Crystal  Method  Result
Fm-3m KF(100) on P4mm PbTiO3(210)  r²SCAN+rVV10 with HSE06 band edges  VBO (KF − PbTiO3) -3.98 eV; CBO (KF − PbTiO3) 1.56 eV
Fm-3m BaSe(100) on I41/amd Mg2NF(001)  r²SCAN+rVV10 with HSE06 band edges  VBO (BaSe − Mg2NF) -0.0212 eV; CBO (BaSe − Mg2NF) -1.03 eV
CaO2H2 (0001) (P-3m1)/ZnGa2O4 (111) (Fd-3m) junction  r²SCAN+rVV10 with HSE06 band edges  VBO (CaO2H2 − ZnGa2O4) -0.865 eV; CBO (CaO2H2 − ZnGa2O4) 0.859 eV
P21/c Pb2O3(10-1) on Pnma LaYO3(100)  r²SCAN+rVV10 with HSE06 band edges  VBO (Pb2O3 − LaYO3) 0.503 eV; CBO (Pb2O3 − LaYO3) -3.86 eV
Li2O (111) (Fm-3m)/Te2O5 (001) (P2_1) junction  r²SCAN+rVV10 with HSE06 band edges  VBO (Li2O − Te2O5) 2.33 eV; CBO (Li2O − Te2O5) 5.66 eV
Sr2Nb2O7 (010) (Cmc2_1)/SnO (001) (P4/nmm) junction  r²SCAN+rVV10 with HSE06 band edges  VBO (Sr2Nb2O7 − SnO) -3.25 eV; CBO (Sr2Nb2O7 − SnO) 0.562 eV
CuCl (100) (F-43m)/CdP2 (100) (Pna2_1) junction  r²SCAN+rVV10 with HSE06 band edges  VBO (CuCl − CdP2) 0.743 eV; CBO (CuCl − CdP2) 0.989 eV
PbS (100) (Fm-3m)/MgO (100) (Fm-3m) junction, coincidence cell 2  r²SCAN+rVV10 with HSE06 band edges  VBO (PbS − MgO) 2.23 eV; CBO (PbS − MgO) -4.02 eV